Simulation summary

compound  symmetry  case  functional  result
CaN2  I4/mmm  neutral Ca vacancy, 24-atom cell, N-rich  r2SCAN  formation energy E_f 1.0 eV
Co3NiSi8  Pmmm  neutral Si interstitial, 24-atom cell  RPBE  density of states within about 0.4 eV of the Fermi energy 0.196 states/eV per atom